First-principles data

DD-PBE0 on HSE06 geometries run on theta-alumina [C2/m], nearest-neighbor H_i–Hf_Al pair, charge -1, spin 1/2, on the Al site with 6 O at a mean 1.93 Å, about Cs symmetry, nucleus: O with 3 Al at 1.77 to 1.82 Å, 3.48 Å from the atom with the most spin finished: a_iso(¹⁷O) = -67.9 MHz, anisotropic part b of the ¹⁷O hyperfine interaction (A∥ = a_iso + 2b) = -8.00 MHz, ¹⁷O NQCC = 3.65 MHz, local spin population from Voronoi analysis = 0.054 electrons
r²SCAN on HSE06 geometries run on monoclinic zirconia, nearest-neighbor Sc_Zr–Cl_O pair, charge -1, spin 1/2, on the O site with 3 Zr at a mean 2.09 Å, about C1 symmetry, nucleus: O with 4 Zr at 2.11 to 2.30 Å, 2.11 Å from the atom with the most spin (remark: in a test radical the isotropic part was over 25% off the all-electron value) finished: a_iso(¹⁷O) = -2.96 MHz, anisotropic part b of the ¹⁷O hyperfine interaction (A∥ = a_iso + 2b) = -6.19 MHz
DD-PBE0 on HSE06 geometries run on monoclinic gallium oxide, nearest-neighbor V_O–Li_Ga pair, charge +1, spin 1/2, on the Ga site with 4 O at a mean 1.84 Å and the O site with 3 Ga at a mean 1.91 Å, about C1 symmetry, nucleus: O with 1 Li at 1.87 Å and 2 Ga at 1.89 to 2.03 Å, with the most spin finished: a_iso(¹⁷O) = -57.6 MHz, anisotropic part b of the ¹⁷O hyperfine interaction (A∥ = a_iso + 2b) = -128 MHz, ¹⁷O NQCC = -12.7 MHz, local spin population from Voronoi analysis = 0.835 electrons
PBEsol on HSE06 geometries run on monoclinic hafnium oxide [P21/c], nearest-neighbor Ti_Hf–Lu_Hf pair, charge +2, spin 3/2, about C1 symmetry, nucleus: O with 3 Hf at 2.03 to 2.19 Å, 4.03 Å from the atom with the most spin finished: a_iso(¹⁷O) = -3.58 MHz, anisotropic part b of the ¹⁷O hyperfine interaction (A∥ = a_iso + 2b) = -4.99 MHz, ¹⁷O NQCC = -1.46 MHz, local spin population from Voronoi analysis = 0.120 electrons
DD-PBE0 on HSE06 geometries run on HfZrO4 [Pc], Sc on Hf's site next to Ta on Hf's site, polar orthorhombic phase, Hf and Zr in alternate (001) planes, charge +1, spin 1/2, about C1 symmetry, nucleus: O with 2 Hf at 2.04 to 2.22 Å and 1 Zr at 2.15 Å, 2.56 Å from the atom with the most spin finished: a_iso(¹⁷O) = -15.9 MHz, anisotropic part b of the ¹⁷O hyperfine interaction (A∥ = a_iso + 2b) = -18.4 MHz, ¹⁷O NQCC = 2.09 MHz, local spin population from Voronoi analysis = 0.108 electrons